Calculated properties

Task: estimate the r²SCAN result for H interstitial in amorphous In-Hf-O (In:Hf = 5:1) (-1 charge state, OH with O bonded to In×2 (2.10/2.20 Å), d(H···O) = 1.73 Å to the next O) (remark: a learned potential made the glass; this method's wavenumbers just missed their lab check).
Answer: harmonic O-H stretch wavenumber 3236 cm-1, O-H bond length 0.988 Å and Bader charge of H 0.59 e

Task: estimate the HSE06 on r²SCAN geometries result for an O atom (bonded to 1 In and 2 Ga; 3.43 Å from the defect) at interstitial H (charge -1; as a hydroxyl; nearest metals Ga at 2.6 Å, In at 2.6 Å, In at 2.6 Å, Ga at 3.1 Å and In at 3.2 Å) in amorphous In-Ga oxide (In:Ga = 1:1) (remark: such values missed their lab check; a learned potential made the glass; it may ionize in a larger cell; metals trap two of the electrons, and in HSE06 such forms are almost never as stable as charge +1; includes a lasting rearrangement of the glass).
Answer: quadrupole coupling C_Q of ¹⁷O 5.84 MHz

Q: What does r²SCAN+rVV10 give for zinc-blende-type GaN alloyed with Be and Si at cation fractions of 4.17% and 4.17%, respectively (stress-free, Ga<sub>44</sub>Be<sub>2</sub>Si<sub>2</sub>N<sub>48</sub> SQS supercell, one configuration)?
A: The effective coordination number of N is 3.9 and the mean bond length of N is 1.924 Å.

Task: estimate the PBEsol ΔSCF on r²SCAN+rVV10 geometries result for a C atom (bonded to 2 H, C and Al; one of 2 alike) of intact adsorbed AlEt3 on clean anatase TiO<sub>2</sub>(101) (θ = 0.86 nm⁻²) (remark: its lab check passed, but had no case like this; at best metastable, as a reacted form is lower).
Answer: core-level C 1s binding energy (from the vacuum level of the adsorbate-free surface, calibrated to one measured line) 288.25 eV

Task: estimate the r²SCAN+rVV10 result for the reaction Si-O + HF → Si-F + H-O of one molecule with one Si-O bond in amorphous Y2Si2O7 (at one 1.57 Å bond picked for a low transition state, with the attacked Si bonded to 4 O, and the leaving O to 1 Si and 2 Y at angles of 125° and 140° to the bond, in the product) (remark: a learned potential made the glass; other bonds change too; the attacked bond doesn't fully break).
Answer: Bader charge of the attacked Si 3.27 e, Bader charge of the leaving O -1.48 e, Bader charge of the molecule's F -0.86 e and Bader charge of the transferred H 0.64 e

Task: estimate the PBE0-D3(BJ)//ωB97X-D3(BJ) result for the gas-phase protolysis Pt(CH3)3Cp + HI → Pt(CH3)3I + CpH (remark: the same calculation in ωB97M-V missed its lab check on transition metals' reaction enthalpies).
Answer: reaction enthalpy at 298 K 5.1 kJ/mol

Task: estimate the HSE result for an yttrium-for-silicon substitution in zinc blende SiGe (an ordered alloy, charge 0, spin 1/2, about Cs symmetry, nucleus: Ge with 4 Si at 2.40 to 2.42 Å, 3.24 Å from the atom with the most spin) (remark: sensitive to the k-mesh; rough, as it's sensitive to the k-mesh; the isotropic part lacks core polarization).
Answer: principal ⁷³Ge hyperfine value (smallest in size) -11.1 MHz, principal ⁷³Ge hyperfine value (middle in size) -11.6 MHz and principal ⁷³Ge hyperfine value (largest in size) -14.4 MHz

Q: What does r²SCAN ΔSCF give for B on Ga's site next to Sc on Ga's site in wurtzite GaN (P63mc) (charge 0, atom: N with 1 B at 1.61 Å, 2 Ga at 1.98 Å and 1 Sc at 2.10 Å, 1.6 Å from the defect) (remark: such values missed their lab check)?
A: The core-level N 1s binding-energy shift (relative to the perfect crystal) is -0.25 eV, the initial-state part of the N 1s shift (relative to the perfect crystal) is -0.36 eV and the final-state (screening) part of the N 1s shift (relative to the perfect crystal) is 0.11 eV.

Task: estimate the r²SCAN result for an O atom (bonded to 1 In and 3 Ga; 2.57 Å from the defect) at interstitial H (charge -1; as a hydroxyl; nearest metals Ga at 2.3 Å, Ga at 2.4 Å, Ga at 2.6 Å, Ga at 2.7 Å and Ga at 2.8 Å) in amorphous In-Ga-Zn oxide (In:Ga:Zn = 1:4:1) (remark: such values missed their lab check; a learned potential made the glass; metals trap two of the electrons, and in HSE06 such forms are almost never as stable as charge +1; includes a lasting rearrangement of the glass).
Answer: quadrupole coupling C_Q of ¹⁷O -3.64 MHz and field-gradient asymmetry η 0.77

Task: estimate the harmonic transition-state theory on optB88-vdW//rev-vdW-DF2 result for the reaction Ti(cyclo[CCHCHCHCH])* → Ti* + cyclo[CCHCHCHCH]* on Al-terminated γ-TiAl(110) precovered with 15.3 Al per nm² (1.37 nm² surface supercell) (remark: the same calculation in rev-vdW-DF2 missed its lab check on clean surfaces' barriers; the surface itself rearranges; the layer rearranges into a higher form than its reference, and a lower one may exist; the barrier may be far too high, as the path may not begin at the reactant's lowest pose; only an estimate, as no saddle converged).
Answer: log10 of the forward rate constant in s⁻¹ (200 °C) -12.1, log10 of the forward rate constant in s⁻¹ (300 °C) -7.6 and log10 of the forward rate constant in s⁻¹ (400 °C) -4.5

Q: What does PBEsol with a finer k-mesh on r²SCAN+rVV10 geometries give for tetragonal (P4mm) BaTiO<sub>3</sub>(001) sandwiched between short-circuited Pt(001) electrodes (single-domain BaO-terminated slab at -3% biaxial misfit strain, 17 cation layers thick, fcc Pt constrained to the slab's in-plane lattice, abrupt contacts) (remark: the same calculation in HSE06 missed its lab check)?
A: The electron barrier (interface that the polarization points away from) is 0.35 eV, the electron barrier (interface that the polarization points toward) is 0.68 eV, the hole barrier (interface that the polarization points away from) is 1.54 eV and the hole barrier (interface that the polarization points toward) is 1.21 eV.

Q: What does ωB97X-D3(BJ) give for the reactant-side complex (gas-phase protolysis, Ti(NH<sub>2</sub>)<sub>2</sub>Br<sub>2</sub> + NH<sub>3</sub> → Ti(NH<sub>2</sub>)<sub>3</sub>Br + HBr) (spin multiplicity 1)?
A: The H-Br distance (bond that the reaction forms) is 3.08 Å and the H-Br Mayer bond order (bond that the reaction forms) is 0.00.

Task: estimate the GGA-PBEsol result for Sb migration by the interstitial mechanism in alpha-quartz GeO2 (P3121) (path: the lowest for long-range travel along one line, charge +3) (remark: a rival form or path lies close; not checked against measurements).
Answer: migration volume (positive if pressure raises the barrier) 2.6 Å³, slope of the migration barrier with tensile biaxial strain in the (001) plane -22 meV/%, slope of the migration barrier with tensile strain under uniaxial stress along [100] (minimum over orientations) -19 meV/% and slope of the migration barrier with tensile strain under uniaxial stress along [100] (maximum over orientations) 1 meV/%

Task: estimate the PBE0-D3(BJ)//ωB97X-D3(BJ) result for the reactant complex of the gas-phase ligand exchange Ru(CH3)Cp(CO)2 + AlCl3 → Ru(CH3)Cl(CO)2 + AlCpCl2 (spin multiplicity 1) (remark: not checked against measurements).
Answer: enthalpy at 298 K relative to the separated reactants -69.0 kJ/mol

Q: What does CCSD(T)//ωB97X-D3(BJ) give for the gas-phase protolysis PtH3F3 + H2 → PtH4F2 + HF (remark: the same calculation in ωB97M-V missed its lab check on transition metals' reaction enthalpies; a species has a lower, rearranged form; strong spin-orbit coupling is left out; a species is a high-lying triplet, not what would really form)?
A: The reaction enthalpy at 298 K is -127.5 kJ/mol.

Q: What does GGA-PBEsol give for a 5-atom Sb cluster on Ru(0001), with a full layer of H in fcc hollows (unreacted with the surface) (remark: the same calculation in r2SCAN+rVV10 missed its lab check; a larger cell may hold a lower, longer shape)?
A: The energy of the heaped or upright form less the flat-lying form is 1.69 eV.